Computed values

formula & case & functional & d_O-Si (new bond, product) [Å] \\
\hline
(101) surface of α-cristobalite SiO$_{2}$ with 4.9 F/nm² & ligand transfer F* + Zn(acac)2 → acac* + ZnF(acac), which hands acac to a top Si atom (originally bonded to 3 O and 1 F), simulation cell with a 1.63 nm² cross-section parallel to the surface & r2SCAN+rVV10 & 1.71 \\